Experimentally, SiC (P63mc) has a thermal conductivity of 324 W/(m K) (4H, single crystal, along c, 300 K, semi-insulating). When 4H-silicon carbide (4H) is calculated with PBEsol (partly with r²SCAN force constants) + Boltzmann transport (3- and 4-phonon and isotope scattering) (remark: not checked against measurements), the κ<sub>lat</sub> perpendicular to c at room temperature is 454 W/m·K and the lattice thermal conductivity along the c axis at room temperature is 368 W/m·K.